First-principles data

With PET-MAD-S 1.6 (machine-learned potential), we obtain for ordered Na$_{0.5}$Li$_{0.5}$CaSb$_{0.5}$P$_{0.5}$ (Pm, no. 6) an enthalpy of formation of -0.99 eV/atom.
Calculations on Gd$_{3}$ScS (Pm$\bar{3}$m, no. 221) with MACE-MPA-0 (machine-learned potential) yield an enthalpy of formation of -0.59 eV/atom.
With DFT-PBEsol, we obtain for Mo$_{3}$Rh$_{5}$ (Amm2, no. 38) an enthalpy of formation of -0.24 eV/atom.
Calculations on V$_{3}$Pd$_{6}$Zn$_{2}$Cd (Cmmm, no. 65) with r²SCAN+SOC (remark: doubtful: it includes the strain energy of another functional's geometry) yield an enthalpy of formation of -0.33 eV/atom.